Relaxed structures from a DFT study of these cases:
- tricarbonyl(trimethylenemethane)ruthenium adsorbed on a full inhibitor layer of ethanol (bound by EtOH + OH* → C2H5O* + H2O; 3.4 per nm²) on amorphous MoO3 with 4.1 OH per nm² (a model of molybdenum's native oxide)
- the reaction O-H* + Ru(tmm)(CO)3 → O-Ru(CO)3(tmm·H)* (Ru(tmm)(CO)3 = tricarbonyl(trimethylenemethane)ruthenium) at a full inhibitor layer of ethanol (bound by EtOH + OH* → C2H5O* + H2O; 3.4 per nm²) on amorphous MoO3 with 4.1 OH per nm² (a model of molybdenum's native oxide)
- the reaction Ru(tmm)(CO)3 → Ru(tmm)(CO)2* + CO (Ru(tmm)(CO)3 = tricarbonyl(trimethylenemethane)ruthenium) at a full inhibitor layer of ethanol (bound by EtOH + OH* → C2H5O* + H2O; 3.4 per nm²) on amorphous MoO3 with 4.1 OH per nm² (a model of molybdenum's native oxide)
- the reaction [C2H5O]* + Ru(tmm)(CO)3 → [C2H5O]Ru(tmm)(CO)2* + CO (Ru(tmm)(CO)3 = tricarbonyl(trimethylenemethane)ruthenium) at a full inhibitor layer of ethanol (bound by EtOH + OH* → C2H5O* + H2O; 3.4 per nm²) on amorphous MoO3 with 4.1 OH per nm² (a model of molybdenum's native oxide)
- tricarbonyl(trimethylenemethane)ruthenium adsorbed on a full inhibitor layer of ethanol (bound by EtOH + OH* → C2H5O* + H2O; 3.4 per nm²), less one molecule per cell, on amorphous MoO3 with 4.1 OH per nm² (a model of molybdenum's native oxide)
- the reaction O-H* + Ru(tmm)(CO)3 → O-Ru(CO)3(tmm·H)* (Ru(tmm)(CO)3 = tricarbonyl(trimethylenemethane)ruthenium) at a full inhibitor layer of ethanol (bound by EtOH + OH* → C2H5O* + H2O; 3.4 per nm²), less one molecule per cell, on amorphous MoO3 with 4.1 OH per nm² (a model of molybdenum's native oxide)
- the reaction Ru(tmm)(CO)3 → Ru(tmm)(CO)2* + CO (Ru(tmm)(CO)3 = tricarbonyl(trimethylenemethane)ruthenium) at a full inhibitor layer of ethanol (bound by EtOH + OH* → C2H5O* + H2O; 3.4 per nm²), less one molecule per cell, on amorphous MoO3 with 4.1 OH per nm² (a model of molybdenum's native oxide)
- the reaction [C2H5O]* + Ru(tmm)(CO)3 → [C2H5O]Ru(tmm)(CO)2* + CO (Ru(tmm)(CO)3 = tricarbonyl(trimethylenemethane)ruthenium) at a full inhibitor layer of ethanol (bound by EtOH + OH* → C2H5O* + H2O; 3.4 per nm²), less one molecule per cell, on amorphous MoO3 with 4.1 OH per nm² (a model of molybdenum's native oxide)

They can include metastable forms and reference structures, such as a clean host or a free molecule. Learned potentials proposed many of the starting structures, and made any amorphous part.

A slab (C10H26Mo24O75), relaxed in r2SCAN+rVV10 with the first 43 atoms held:
135
Lattice="13 0 0 -6.5 11.2583 0 0 0 27.5" pbc="T T F"
O -2.151 4.494 6
O -0.95 9.185 7.229
O 8.567 1.091 7.396
Mo -2.117 4.834 7.626
O -1.539 6.527 7.747
O 6.435 5.624 7.984
O 9.152 5.327 8.115
O -0.499 4.087 8.322
O 10.257 3.019 8.43
O 5.813 8.746 8.506
O 2.169 2.164 8.592
O 3.189 4.625 8.637
Mo -1.074 8.255 8.609
O 0.763 7.199 8.722
Mo 8.963 1.84 8.828
O 2.924 8.847 8.979
O 7.749 3.328 9.081
Mo 7.602 5.463 9.164
O -2.623 8.65 9.317
O 4.824 2.537 9.488
Mo 2.947 3.269 9.6
O 0.022 9.267 9.84
O 9.829 0.616 9.915
O -0.38 1.605 9.937
O 7.693 7.056 9.885
Mo 1.635 8.255 9.87
Mo -0.291 3.282 9.985
O -5.095 9.765 10.029
O 7.378 1.193 10.089
Mo 6.277 8.704 10.109
O -2.503 11.09 10.23
Mo 6.331 2.698 10.397
O 1.331 3.843 10.587
O 6.424 4.612 10.554
O -1.199 6.78 10.633
O 5.244 7.024 10.683
O 5.21 9.742 10.907
Mo -3.538 9.984 10.949
O 9.081 5.018 10.977
O -1.529 3.874 11.064
O 2.178 7.141 11.236
O 3.85 4.557 11.278
O 2.118 9.838 11.312
O 3.025 2.058 11.461
Mo 9.031 0.246 11.629
O 9.082 2.452 11.703
Mo 4.895 5.773 11.887
O -2.735 8.57 11.973
O 5.971 2.456 12.058
Mo 9.681 4.042 12.281
Mo -1.509 7.225 12.26
O -4.079 10.904 12.349
O 7.009 8.288 12.424
O 10.321 0.183 12.684
O 0.151 7.77 12.733
O 7.546 0.522 12.857
O -2.103 5.71 12.932
Mo 2.753 1.696 13.143
O 0.86 1.998 13.103
O 6.146 5.151 13.074
O 3.926 6.667 13.086
Mo 1.971 7.196 13.227
O 11.067 3.029 13.524
O 4.588 0.739 13.563
O 8.605 4.4 13.612
O 3.338 3.085 13.891
Mo 6.288 1.225 13.958
O 1.514 5.838 14.124
Mo 7.052 8.393 14.155
Mo -0.563 2.199 14.302
O 2.305 8.489 14.258
O -1.823 7.942 14.401
O 6.571 2.913 14.586
O -4.538 9.244 14.651
O 7.244 6.708 14.849
O 5.631 9.237 14.838
H -2.158 10.634 14.811
Mo 6.798 4.82 14.856
O 11.956 0.654 14.987
O 2.277 0.754 14.967
O 6.561 0.35 15.368
O -0.031 3.165 15.58
O 5.374 4.96 15.723
H -1.171 5.56 15.744
O -2.339 10.294 15.709
H 1.362 9.778 16.015
Mo -2.075 8.279 16.079
O 3.275 10.467 16.106
O 8.018 4.563 16.266
H -2.506 4.617 16.418
Mo -4.179 10.924 16.382
Mo 5.055 10.356 16.475
C -1.843 5.464 16.603
O -2.72 6.63 16.656
O -5.887 10.526 16.679
O -0.555 8.341 16.797
C 2.149 9.851 16.757
H 4.902 2.425 16.952
H 2.458 8.844 17.054
O -3.609 9.068 17.241
O 5 8.98 17.439
H 7.977 0.447 17.626
O 11.553 0.449 17.732
O 2.733 0.662 17.677
H -0.174 2.044 17.742
H 7.564 8.192 17.668
H -0.421 4.456 17.812
C -1.077 5.323 17.894
C 1.729 10.692 17.939
C 5.124 2.463 18.023
O 6.524 2.782 18.149
Mo 7.603 4.271 18.095
H -0.452 6.199 18.074
C -4.476 8.355 18.165
H 4.345 4.458 18.293
H -4.012 7.387 18.344
C -0.538 1.284 18.439
H 5.012 1.459 18.431
H 0.836 10.239 18.375
H 3.205 3.144 18.616
C 4.242 3.462 18.726
H -1.758 5.177 18.732
O 6.855 5.644 18.743
H 2.511 10.735 18.699
H 0.313 0.674 18.752
O 9.027 3.961 18.961
H 10.9 2.494 19.306
H -5.143 10.076 19.291
C -4.647 9.119 19.452
C 11.757 1.901 19.624
H 4.482 3.512 19.79
H -3.683 9.3 19.931
H 7.734 8.523 20.124
H -0.548 2.556 20.153
H 11.417 1.129 20.315

A slab (C10H26Mo24O75), relaxed in r2SCAN+rVV10 with the first 43 atoms held:
135
Lattice="13 0 0 -6.5 11.2583 0 0 0 27.5" pbc="T T F"
O -2.151 4.494 6
O -0.95 9.185 7.229
O 8.567 1.091 7.396
Mo -2.117 4.834 7.626
O -1.539 6.527 7.747
O 6.435 5.624 7.984
O 9.152 5.327 8.115
O -0.499 4.087 8.322
O 10.257 3.019 8.43
O 5.813 8.746 8.506
O 2.169 2.164 8.592
O 3.189 4.625 8.637
Mo -1.074 8.255 8.609
O 0.763 7.199 8.722
Mo 8.963 1.84 8.828
O 2.924 8.847 8.979
O 7.749 3.328 9.081
Mo 7.602 5.463 9.164
O -2.623 8.65 9.317
O 4.824 2.537 9.488
Mo 2.947 3.269 9.6
O 0.022 9.267 9.84
O 9.829 0.616 9.915
O -0.38 1.605 9.937
O 7.693 7.056 9.885
Mo 1.635 8.255 9.87
Mo -0.291 3.282 9.985
O -5.095 9.765 10.029
O 7.378 1.193 10.089
Mo 6.277 8.704 10.109
O -2.503 11.09 10.23
Mo 6.331 2.698 10.397
O 1.331 3.843 10.587
O 6.424 4.612 10.554
O -1.199 6.78 10.633
O 5.244 7.024 10.683
O 5.21 9.742 10.907
Mo -3.538 9.984 10.949
O 9.081 5.018 10.977
O -1.529 3.874 11.064
O 2.178 7.141 11.236
O 3.85 4.557 11.278
O 2.118 9.838 11.312
O 3.03 2.062 11.464
Mo 9.027 0.247 11.627
O 9.089 2.451 11.694
Mo 4.902 5.77 11.887
O -2.737 8.569 11.976
O 5.973 2.458 12.058
Mo 9.687 4.039 12.275
Mo -1.51 7.224 12.26
O -4.075 10.909 12.346
O 6.977 8.271 12.429
O 10.322 0.181 12.675
O 0.15 7.765 12.734
O 7.552 0.533 12.864
O -2.103 5.709 12.934
O 0.877 2.013 13.124
O 6.149 5.157 13.088
O 3.924 6.658 13.084
Mo 2.771 1.71 13.151
Mo 1.971 7.183 13.224
O 11.075 3.023 13.524
O 4.591 0.746 13.571
O 8.61 4.39 13.607
O 3.36 3.107 13.878
Mo 6.293 1.232 13.97
O 1.508 5.823 14.117
Mo 7.043 8.385 14.158
Mo -0.572 2.163 14.297
O 2.302 8.475 14.255
O -1.817 7.939 14.409
O 6.562 2.919 14.592
O -4.581 9.304 14.615
H -2.163 10.619 14.814
O 11.938 0.579 14.888
Mo 6.829 4.835 14.865
O 7.32 6.7 14.853
O 5.605 9.167 14.869
O 2.304 0.789 14.992
O 6.568 0.347 15.374
O -0.086 3.06 15.642
O 5.413 4.996 15.739
O -2.355 10.278 15.709
H -1.113 5.618 15.777
H 1.328 9.718 16.034
Mo -2.086 8.266 16.086
O 3.24 10.418 16.078
O 8.06 4.508 16.251
H -2.452 4.618 16.341
Mo 5.022 10.388 16.449
Mo -4.196 10.923 16.379
C -1.824 5.474 16.597
O -5.918 10.579 16.647
O -2.733 6.615 16.659
C 2.142 9.771 16.749
O -0.577 8.333 16.829
H 4.885 2.241 16.933
H 2.468 8.757 16.996
O -3.672 9.031 17.181
O 5.028 9.078 17.505
O 11.485 0.56 17.604
H 7.984 0.325 17.708
O 2.728 0.601 17.718
H -0.441 4.443 17.831
H 8.342 7.328 17.794
H 0.19 1.637 17.918
O 6.661 2.466 17.904
C -1.116 5.296 17.915
C 5.244 2.237 17.967
Mo 7.905 3.812 18.002
C 1.759 10.564 17.975
H -0.52 6.177 18.158
C -4.453 8.326 18.183
H 7.601 8.86 18.28
H 5.118 1.23 18.365
H 4.637 4.269 18.365
H 0.891 10.082 18.43
C -0.68 1.295 18.486
O 9.388 3.161 18.504
H -1.829 5.103 18.717
H 2.57 10.591 18.704
H 11.735 2.169 18.784
H 3.469 3.022 18.825
C 4.53 3.272 18.797
O 7.457 5.054 19.063
H -2.754 7.736 19.363
H -6.186 10.854 19.364
C -3.7 8.268 19.487
C 12.724 0.458 19.677
H 4.914 3.287 19.818
H -3.496 9.27 19.866
H 11.847 0.107 20.222
H -4.298 7.726 20.222
H 0.334 1.061 20.352

A slab (C16H32Mo24O77Ru), relaxed in r2SCAN+rVV10 with the first 43 atoms held:
150
Lattice="13 0 0 -6.5 11.2583 0 0 0 30" pbc="T T F"
O -2.151 4.494 6
O -0.95 9.185 7.229
O 8.567 1.091 7.396
Mo -2.117 4.834 7.626
O -1.539 6.527 7.747
O 6.435 5.624 7.984
O 9.152 5.327 8.115
O -0.499 4.087 8.322
O 10.257 3.019 8.43
O 5.813 8.746 8.506
O 2.169 2.164 8.592
O 3.189 4.625 8.637
Mo -1.074 8.255 8.609
O 0.763 7.199 8.722
Mo 8.963 1.84 8.828
O 2.924 8.847 8.979
O 7.749 3.328 9.081
Mo 7.602 5.463 9.164
O -2.623 8.65 9.317
O 4.824 2.537 9.488
Mo 2.947 3.269 9.6
O 0.022 9.267 9.84
O 9.829 0.616 9.915
O -0.38 1.605 9.937
O 7.693 7.056 9.885
Mo 1.635 8.255 9.87
Mo -0.291 3.282 9.985
O -5.095 9.765 10.029
O 7.378 1.193 10.089
Mo 6.277 8.704 10.109
O -2.503 11.09 10.23
Mo 6.331 2.698 10.397
O 1.331 3.843 10.587
O 6.424 4.612 10.554
O -1.199 6.78 10.633
O 5.244 7.024 10.683
O 5.21 9.742 10.908
Mo -3.538 9.984 10.949
O 9.081 5.018 10.977
O -1.529 3.874 11.064
O 2.178 7.141 11.236
O 3.85 4.557 11.278
O 2.118 9.838 11.312
O 3.035 2.061 11.47
Mo 9.025 0.248 11.629
O 9.088 2.456 11.694
Mo 4.897 5.776 11.882
O -2.735 8.569 11.971
O 5.974 2.458 12.058
Mo 9.687 4.04 12.281
Mo -1.512 7.222 12.262
O -4.072 10.911 12.348
O 7.037 8.288 12.42
O 10.324 0.182 12.672
O 0.15 7.754 12.739
O 7.56 0.546 12.88
O -2.105 5.706 12.933
O 6.216 5.212 13.016
O 0.885 2.015 13.126
O 3.927 6.647 13.095
Mo 2.773 1.7 13.155
Mo 1.973 7.179 13.226
O 11.079 3.011 13.517
O 4.612 0.729 13.571
O 8.625 4.371 13.64
O 3.377 3.087 13.893
Mo 6.293 1.26 13.969
O 1.518 5.826 14.134
Mo 7.125 8.371 14.151
O 2.309 8.482 14.242
Mo -0.565 2.159 14.299
O -1.837 7.948 14.4
O 6.483 2.979 14.565
O -4.51 9.299 14.621
Mo 6.804 4.872 14.818
O 7.453 6.683 14.825
H -2.127 10.631 14.841
O 11.967 0.574 14.898
O 5.679 9.129 14.873
O 2.322 0.769 14.984
O 6.588 0.433 15.405
O 5.323 5.201 15.522
O -0.081 3.071 15.636
O -2.309 10.294 15.739
H -1.298 5.463 15.752
H 1.36 9.777 16.019
Mo -2.082 8.266 16.084
O 3.301 10.401 16.055
O 7.786 4.457 16.403
H 10.303 4.608 16.418
Mo -4.16 10.929 16.398
Mo 5.076 10.34 16.453
H 4.957 3.191 16.6
C -1.988 5.419 16.6
O -2.792 6.632 16.623
C 2.191 9.759 16.715
O -5.877 10.541 16.658
O -0.556 8.254 16.789
H 2.482 8.721 16.899
O -3.624 9.07 17.229
H 2.843 4.165 17.384
O 5.046 9.014 17.484
O 11.533 0.492 17.641
C 4.66 3.129 17.649
O 2.712 0.656 17.713
H 7.531 8.285 17.728
H 8.085 0.267 17.797
H 4.218 2.153 17.826
H -0.024 1.91 17.903
H -0.65 4.346 17.855
H 4.165 5.228 17.863
C -1.254 5.253 17.906
C 3.724 4.244 18.026
C 1.87 10.49 17.994
H -0.582 6.094 18.084
Mo 7.225 4.457 18.196
C -4.482 8.386 18.184
H -4.062 7.391 18.321
C -0.593 1.203 18.513
O 5.9 3.118 18.454
O 6.574 5.977 18.542
H 1.023 9.988 18.461
H -1.955 5.167 18.737
H 2.716 10.476 18.683
H 0.107 0.492 18.959
O -1.394 10.4 19.034
H 10.86 2.582 19.111
H 3.405 4.161 19.064
O 8.574 4.224 19.192
C 5.331 0.195 19.446
H -4.95 10.137 19.365
C -4.553 9.13 19.493
C 11.585 1.907 19.568
H -3.57 9.204 19.957
H 11.051 1.187 20.189
H -0.753 2.493 20.208
H 7.78 8.581 20.161
Ru 5.712 1.812 20.329
H 8.556 2.112 20.255
H 8.159 0.371 20.713
C 3.897 2.182 20.682
C 7.888 1.418 20.752
O 2.802 2.303 21.018
H 7.301 3.977 21.369
C 6.655 3.227 21.814
C 7.105 1.876 21.852
H -0.182 11.137 22.232
C 6.085 0.937 22.258
H 5.981 3.573 22.587
H 5.382 1.238 23.025

A slab (C15H28Mo24O78Ru), relaxed in r2SCAN+rVV10 with the first 43 atoms held:
146
Lattice="13 0 0 -6.5 11.2583 0 0 0 30" pbc="T T F"
O -2.151 4.494 6
O -0.95 9.185 7.229
O 8.567 1.091 7.396
Mo -2.117 4.834 7.626
O -1.539 6.527 7.747
O 6.435 5.624 7.984
O 9.152 5.327 8.115
O -0.499 4.087 8.322
O 10.257 3.019 8.43
O 5.813 8.746 8.506
O 2.169 2.164 8.592
O 3.189 4.625 8.637
Mo -1.074 8.255 8.609
O 0.763 7.199 8.722
Mo 8.963 1.84 8.828
O 2.924 8.847 8.979
O 7.749 3.328 9.081
Mo 7.602 5.463 9.164
O -2.623 8.65 9.317
O 4.824 2.537 9.488
Mo 2.947 3.269 9.6
O 0.022 9.267 9.84
O 9.829 0.616 9.915
O -0.38 1.605 9.937
O 7.693 7.056 9.885
Mo 1.635 8.255 9.87
Mo -0.291 3.282 9.985
O -5.095 9.765 10.029
O 7.378 1.193 10.089
Mo 6.277 8.704 10.109
O -2.503 11.09 10.23
Mo 6.331 2.698 10.397
O 1.331 3.843 10.587
O 6.424 4.612 10.554
O -1.199 6.78 10.633
O 5.244 7.024 10.683
O 5.21 9.742 10.908
Mo -3.538 9.984 10.949
O 9.081 5.018 10.977
O -1.529 3.874 11.064
O 2.178 7.141 11.236
O 3.85 4.557 11.278
O 2.118 9.838 11.312
O 3.018 2.053 11.453
Mo 9.023 0.252 11.623
O 9.074 2.456 11.692
Mo 4.894 5.772 11.885
O -2.715 8.582 11.972
O 5.956 2.449 12.051
Mo 9.662 4.04 12.291
Mo -1.504 7.234 12.259
O -4.089 10.901 12.346
O 7.173 8.24 12.384
O 10.307 0.197 12.689
O 0.175 7.752 12.732
O 7.534 0.538 12.828
O -2.132 5.741 12.939
O 6.145 5.155 13.048
Mo 2.733 1.702 13.136
O 0.843 2.021 13.089
O 3.91 6.674 13.087
Mo 1.95 7.091 13.217
O 11.051 3.05 13.531
O 4.567 0.728 13.57
O 8.582 4.374 13.629
Mo 6.27 1.225 13.944
O 3.327 3.09 13.876
O 1.466 5.614 13.862
Mo 7.19 8.338 14.116
Mo -0.56 2.24 14.309
O -1.772 8.026 14.394
O 2.2 8.224 14.479
O 6.458 2.918 14.57
O -4.409 9.162 14.686
O 5.774 9.239 14.681
H -2.187 10.761 14.836
O 2.232 0.755 14.935
Mo 6.705 4.829 14.891
O 7.306 6.647 14.862
O 11.979 0.714 15.041
H 2.913 9.454 15.214
O 6.601 0.329 15.327
H 9.954 5.065 15.474
O -0.026 3.243 15.559
O 5.207 5.083 15.566
O 3.403 10.217 15.636
O -2.35 10.411 15.738
H -1.385 5.594 15.761
Mo -2.12 8.394 16.049
C -2.372 5.487 16.22
O 7.704 4.372 16.408
Mo 5.075 10.242 16.373
Mo -4.21 11.003 16.41
H 0.872 6.382 16.519
O -2.917 6.789 16.544
H 1.852 4.836 16.7
O -5.93 10.548 16.651
O -0.63 8.382 16.83
C 1.669 5.852 17.025
H 10.647 3.574 17.169
O 5.119 8.791 17.218
O -3.586 9.222 17.308
H 1.772 10.963 17.361
C -2.305 4.625 17.462
H -0.79 2.064 17.643
C 2.744 6.616 17.574
H 1.573 8.437 17.621
O 11.325 0.216 17.701
O 2.619 0.819 17.653
H 6.655 0.242 17.839
O 8.158 1.657 17.915
Mo 7.319 3.297 17.948
H 7.654 8.288 17.861
O 5.657 3.016 18.015
H -1.377 4.777 18.014
C 7.716 0.291 18.094
H 9.859 4.846 18.126
H 3.904 4.854 18.089
C 2.365 7.887 18.113
C -4.379 8.531 18.311
C 12.045 1.259 18.365
C 3.674 5.875 18.366
H -3.854 7.604 18.535
H 0.021 0.852 18.643
H 3.108 8.464 18.648
H 4.446 6.415 18.901
H 10.28 2.079 19.292
O 7.766 4.148 19.343
Ru 1.626 6.117 19.26
H -5.095 10.293 19.348
C -0.176 6.72 19.462
C -4.534 9.379 19.548
C 1.476 11.091 19.507
C 11.271 1.725 19.574
O -1.245 7.121 19.582
H 1.108 10.069 19.619
C 1.387 4.265 19.662
H 2.541 11.1 19.734
O 1.285 3.14 19.856
H -1.186 2.541 20.049
H -3.56 9.651 19.956
H 7.453 0.466 20.226
H 11.163 0.918 20.3
H -5.076 8.804 20.301
C 2.228 6.686 20.983
O 2.627 7.05 21.993

A slab (C15H28Mo24O78Ru), relaxed in r2SCAN+rVV10 with the first 43 atoms held:
146
Lattice="13 0 0 -6.5 11.2583 0 0 0 30" pbc="T T F"
O -2.151 4.494 6
O -0.95 9.185 7.229
O 8.567 1.091 7.396
Mo -2.117 4.834 7.626
O -1.539 6.527 7.747
O 6.435 5.624 7.984
O 9.152 5.327 8.115
O -0.499 4.087 8.322
O 10.257 3.019 8.43
O 5.813 8.746 8.506
O 2.169 2.164 8.592
O 3.189 4.625 8.637
Mo -1.074 8.255 8.609
O 0.763 7.199 8.722
Mo 8.963 1.84 8.828
O 2.924 8.847 8.979
O 7.749 3.328 9.081
Mo 7.602 5.463 9.164
O -2.623 8.65 9.317
O 4.824 2.537 9.488
Mo 2.947 3.269 9.6
O 0.022 9.267 9.84
O 9.829 0.616 9.915
O -0.38 1.605 9.937
O 7.693 7.056 9.885
Mo 1.635 8.255 9.87
Mo -0.291 3.282 9.985
O -5.095 9.765 10.029
O 7.378 1.193 10.089
Mo 6.277 8.704 10.109
O -2.503 11.09 10.23
Mo 6.331 2.698 10.397
O 1.331 3.843 10.587
O 6.424 4.612 10.554
O -1.199 6.78 10.633
O 5.244 7.024 10.683
O 5.21 9.742 10.908
Mo -3.538 9.984 10.949
O 9.081 5.018 10.977
O -1.529 3.874 11.064
O 2.178 7.141 11.236
O 3.85 4.557 11.278
O 2.118 9.838 11.312
O 3.033 2.048 11.445
Mo 9.023 0.251 11.619
O 9.077 2.456 11.692
Mo 4.898 5.77 11.884
O -2.733 8.57 11.969
O 5.964 2.439 12.052
Mo 9.669 4.038 12.287
Mo -1.504 7.238 12.26
O -4.083 10.911 12.342
O 7.055 8.247 12.414
O 10.312 0.192 12.674
O 0.185 7.748 12.721
O 7.546 0.531 12.845
O -2.132 5.749 12.945
O 6.154 5.153 13.045
Mo 2.793 1.721 13.141
O 0.92 2.138 13.126
O 3.91 6.667 13.086
Mo 1.954 7.1 13.218
O 11.076 3.061 13.508
O 4.591 0.693 13.574
O 8.596 4.364 13.633
O 3.46 3.097 13.831
O 1.478 5.64 13.906
Mo 6.284 1.208 13.961
Mo 7.125 8.32 14.148
Mo -0.538 2.246 14.284
O -1.733 8.053 14.374
O 2.224 8.262 14.452
O 6.481 2.905 14.572
O -4.497 9.229 14.658
O 12.034 0.631 14.822
O 7.366 6.625 14.845
O 5.69 9.082 14.84
O 2.278 0.789 14.948
Mo 6.752 4.815 14.873
H -2.169 10.69 14.866
H 2.91 9.519 15.097
O 6.612 0.322 15.354
O 3.375 10.3 15.522
O 5.261 5.089 15.565
O -0.136 3.134 15.661
H -1.365 5.607 15.708
O -2.367 10.34 15.759
H 10.114 4.722 15.857
Mo -2.188 8.315 16.027
C -2.249 5.469 16.337
Mo 4.997 10.448 16.339
O 7.757 4.372 16.396
O -3.036 6.693 16.355
Mo -4.242 10.966 16.373
O -5.989 10.629 16.605
O 2.666 3.491 16.658
O -0.771 8.208 16.926
H 2.533 7.128 17.158
O -3.724 9.109 17.226
H 1.692 11.165 17.224
O 11.182 0.641 17.41
H 7.437 8.203 17.525
O 4.961 9.248 17.511
C 2.665 4.088 17.631
H 4.797 6.273 17.608
O 2.649 0.684 17.68
H -1.286 4.171 17.717
C -1.867 5.093 17.743
H 5.816 0.452 17.797
O 8.219 1.773 18.043
Mo 7.37 3.407 17.997
O 5.703 3.182 18.09
C -4.632 8.365 18.079
C 7.938 0.363 18.182
H -1.243 5.868 18.192
C 2.359 7.142 18.228
H -4.171 7.395 18.262
H -0.119 2.432 18.363
H -2.748 4.947 18.373
C 6.505 0.091 18.56
H 1.444 7.625 18.55
H -0.13 10.269 18.647
C 4.577 6.301 18.668
H 0.545 0.865 18.82
C 11.382 0.945 18.792
H 2.13 11.254 18.944
C -0.26 1.57 19.015
H 10.578 1.634 19.061
C 3.478 7.098 19.115
Ru 2.738 5.156 19.228
H -5.404 10.047 19.196
O 7.854 4.356 19.318
H 5.41 6.129 19.341
H 11.266 0.011 19.356
C -4.89 9.102 19.369
H 6.248 0.554 19.515
C 0.994 4.834 19.921
H -3.957 9.301 19.897
H 7.474 8.483 20.004
H -0.19 1.904 20.051
C 3.632 3.837 20.28
O -0.038 4.689 20.402
C 3.156 6.95 20.502
O 4.198 3.071 20.914
H 2.265 7.432 20.885
H 3.962 6.804 21.211

A slab (C15H28Mo24O78Ru), relaxed in r2SCAN+rVV10 with the first 43 atoms held:
146
Lattice="13 0 0 -6.5 11.2583 0 0 0 30" pbc="T T F"
O -2.151 4.494 6
O -0.95 9.185 7.229
O 8.567 1.091 7.396
Mo -2.117 4.834 7.626
O -1.539 6.527 7.747
O 6.435 5.624 7.984
O 9.152 5.327 8.115
O -0.499 4.087 8.322
O 10.257 3.019 8.43
O 5.813 8.746 8.506
O 2.169 2.164 8.592
O 3.189 4.625 8.637
Mo -1.074 8.255 8.609
O 0.763 7.199 8.722
Mo 8.963 1.84 8.828
O 2.924 8.847 8.979
O 7.749 3.328 9.081
Mo 7.602 5.463 9.164
O -2.623 8.65 9.317
O 4.824 2.537 9.488
Mo 2.947 3.269 9.6
O 0.022 9.267 9.84
O 9.829 0.616 9.915
O -0.38 1.605 9.937
O 7.693 7.056 9.885
Mo 1.635 8.255 9.87
Mo -0.291 3.282 9.985
O -5.095 9.765 10.029
O 7.378 1.193 10.089
Mo 6.277 8.704 10.109
O -2.503 11.09 10.23
Mo 6.331 2.698 10.397
O 1.331 3.843 10.587
O 6.424 4.612 10.554
O -1.199 6.78 10.633
O 5.244 7.024 10.683
O 5.21 9.742 10.908
Mo -3.538 9.984 10.949
O 9.081 5.018 10.977
O -1.529 3.874 11.064
O 2.178 7.141 11.236
O 3.85 4.557 11.278
O 2.118 9.838 11.312
O 3.032 2.043 11.44
Mo 9.017 0.252 11.62
O 9.076 2.458 11.692
Mo 4.898 5.769 11.883
O -2.727 8.576 11.971
O 5.966 2.443 12.053
Mo 9.674 4.038 12.286
Mo -1.501 7.241 12.259
O -4.079 10.913 12.343
O 7.117 8.238 12.358
O 10.312 0.195 12.666
O 0.187 7.745 12.721
O 7.545 0.537 12.855
O -2.131 5.756 12.948
Mo 2.785 1.722 13.137
O 0.912 2.117 13.113
O 6.151 5.161 13.052
O 3.908 6.666 13.086
Mo 1.951 7.08 13.218
O 11.077 3.063 13.513
O 4.591 0.713 13.591
O 8.602 4.372 13.63
O 3.443 3.11 13.812
O 1.468 5.609 13.877
Mo 6.287 1.226 13.971
Mo 7.152 8.334 14.091
Mo -0.544 2.22 14.279
O -1.722 8.074 14.383
O 2.198 8.22 14.478
O 6.49 2.926 14.58
O -4.486 9.25 14.615
O 5.692 9.118 14.709
O 12.014 0.608 14.791
O 7.379 6.653 14.82
Mo 6.772 4.834 14.873
H -2.184 10.728 14.879
O 2.261 0.804 14.966
H 2.848 9.503 15.093
O 6.614 0.346 15.368
O 3.34 10.294 15.469
O 5.3 5.114 15.602
O -0.118 3.083 15.668
H -1.328 5.659 15.659
O -2.385 10.368 15.768
H 10.172 4.753 15.869
Mo -2.16 8.346 16.039
C -2.18 5.502 16.328
Mo 4.976 10.33 16.273
O 7.82 4.419 16.373
O -2.982 6.715 16.396
Mo -4.275 10.961 16.375
O 2.877 3.364 16.566
O -6.018 10.576 16.564
O -0.736 8.268 16.931
H 8.348 0.076 17.217
O -3.729 9.11 17.2
H 2.318 6.924 17.319
O 4.941 8.99 17.283
O 11.226 0.462 17.426
C 2.77 3.888 17.574
H -1.138 4.193 17.634
O 2.555 0.661 17.713
C -1.724 5.109 17.708
H 8.184 7.427 17.682
H 4.644 6.265 17.801
H 5.987 0.581 17.874
H -0.268 1.721 17.969
Mo 7.513 3.525 18.029
O 8.396 1.913 18.101
H -1.078 5.879 18.136
C 8.121 0.497 18.197
O 5.853 3.276 18.186
C -4.526 8.368 18.157
H 7.572 8.952 18.348
C 11.88 1.222 18.442
H -2.569 4.948 18.379
C 2.107 6.833 18.379
C 6.701 0.203 18.606
H 11.162 1.987 18.749
H 1.141 7.204 18.701
H 0.078 10.377 18.66
C 4.385 6.191 18.849
H 8.839 0.107 18.923
Ru 2.655 4.824 19.244
H -2.832 7.552 19.203
O 8.027 4.537 19.292
C 3.194 6.836 19.307
H 6.549 10.878 19.277
C -3.735 8.127 19.417
H 5.206 6.05 19.542
C 12.302 0.347 19.596
H 6.467 0.632 19.582
C 0.942 4.19 19.779
H -3.452 9.071 19.886
H 4.949 11.073 20.019
O -0.077 3.798 20.138
H -4.339 7.549 20.119
C 3.641 3.526 20.241
H -0.259 0.974 20.373
C 2.838 6.549 20.664
O 4.25 2.767 20.843
H 1.889 6.91 21.04
H 3.628 6.434 21.395
